PBE+D3(BJ) run on rhombohedral Sb2Te3 (#166), nanosheet, 1 layer finished: ΔHf = 0.0 eV atom⁻¹
GGA-PBEsol run on Hf4Zr2C5N (Pm) finished: mean interatomic distance between nitrogen and its 6 nearest neighbouring atoms = 2.310 angstrom, mean interatomic distance between carbon and its 6 nearest neighbouring atoms = 2.304 angstrom
GGA-PBEsol run on tetragonal ordered Ti3In0.5Al0.5C (#123), Zn on the Al site, 1 in 4 finished: a = 4.167 angstrom, unit-cell edge length c = 8.328 angstrom, average distance from the dopant site to its 12 nearest neighbors = 2.902 angstrom, per-atom volume change ΔV/V0 = -0.183 %
HSE06@PBE run on diamond cubic Si(111) slab (#227), 15.7 Å film, hydrogen-capped finished: theoretical energy band gap = 1.5 eV; vs expt.: bulk Si (diamond structure, Fd-3m): band gap = 1.1 eV (0 K)